Computed values

Compound; Space group; System; Method; Remark; Result
rhombohedral Bi₂Se₃; R3̄m; interstitial O; DD-RSH-CAM; "a lower state may be missing; spin-orbit coupling matters here, and is left out; a charge may not be stable; this method missed its lab check"; "transition level (0/2-) above Ev 0.47 eV; transition level (0/2-) below Ec 0.28 eV"
4H-SiC; P6₃mc; complex of Al replacing Si and Al replacing Si, Si_k–Si_k site pair, M(q = 0) = 2 μ_B, M(q = -1) = 1 μ_B, with the q = -1 state metastable; HSE; the spin is unsure; "configuration coordinate displacement ΔQ for the 0/-1 transition 0.34 amu^½ Å; ΔR_max between charge states 0 and -1 0.03 angstrom"
CoSi₂(111) without adsorbates, its outer trilayer consisting of one Co plane between two Si planes; -; Mo atom (bonded to O and 4 Cl, and to Si and Co of the surface) of intact adsorbed MoOCl4, coverage 0.91 × 10¹⁴ cm⁻²; PBEsol ΔSCF on r²SCAN+rVV10 geometries; "its lab check passed, but had no case like this; partly dissociated, with a bond stretched by over 18%; its calibration, in a metal, may not carry over; at best metastable, as a reacted form is lower; about the mean of a spin-split line; less sure for a transition metal in a compound"; Mo 3d5/2 core-level binding energy (CLBE, Fermi-level reference, aligned to one measured peak) 228.40 eV
amorphous indium gallium zinc oxide with an atomic ratio of In:Ga:Zn = 5:1:6; -; "Zn atom (bonded to 4 O; 2.73 Å from the defect) at interstitial H (charge +1; as a hydroxyl; nearest metals In at 2.6 Å, Zn at 2.7 Å, In at 2.8 Å, In at 2.8 Å and Ga at 2.9 Å)"; LAK on r²SCAN geometries; "such values missed their lab check; a learned potential made the glass"; ⁶⁷Zn quadrupolar coupling constant C_Q -19.9 MHz
one N atom on free-standing graphene with a divacancy whose 4 rim atoms each carry one H; -; at a site where it displaces an atom of the sheet; r²SCAN+rVV10; bonds of the sheet break open; "distance from the midplane of the sheet 0.48 angstrom; radial distance from the surface normal through the defect centre 0.86 angstrom; minimum N(guest)–H(sheet) distance 1.02 angstrom; minimum N(guest)–C(sheet) distance 1.42 angstrom"
additional F atom in a-Ta₄N; -; averaged over cells, 50% occupancy of the most stable site in equilibrium with ideal F₂ gas; r²SCAN; "not checked against measurements; a most stable site has a host atom moved to another place, and a lower one may have been missed; a learned potential made the glass"; "log10 of the gas pressure in bar at 25 °C -104.1; log10 of the gas pressure in bar at 100 °C -81.5; log10 of the gas pressure in bar at 400 °C -41.6"
the reaction SiH2Cl2* → SiHCl2* + H* on Si-terminated TaSi2(10-12) precovered with 7.9 CH3O per nm²; -; 1.53 nm² cell; rev-vdW-DF2; "the layer has a lower arrangement that the search missed; the surface itself rearranges; counts from the reactant's rearranged layer; the top may be too high, as its layer is in a higher form than the reactant's; the search may have missed a lower arrangement of the layer; may include a further rebuilding of the surface; the barrier may be too low, as DFT didn't follow the whole path"; "Si–H distance in the transition state, breaking bond 2.13 angstrom; imaginary frequency of the transition state (magnitude, rigid slab) 342 cm^-1; q_Bader(ads) at the TS -0.98 e; change in forward activation energy on including zero-point energy -0.09 eV"
surface-hydroxylated m-HfO₂(1̄11) (2.3 OH_t and 2.3 OH_br per nm²); -; "surface O atom (bonded to Hf, and to Ti of the adsorbate; level with the adsorbate-free surface's top heavy atom) beside the adsorbed product of the step O-H* + O-Ti(OiPr)3* → (O)2Ti(OiPr)2* + iPrOH (earlier: Ti(OiPr)4 binds at O-H and loses OiPr as iPrOH), coverage 0.76 × 10¹⁴ cm⁻²"; HSE06 ΔSCF on r²SCAN+rVV10 geometries; "its lab check passed, but had no case like this; the product may have lower forms"; "O 1s BE (vs. E_vac of the adsorbate-free surface, one-point calibration to experiment) 534.75 eV; O 1s relative binding energy (substrate line set to zero) -0.45 eV"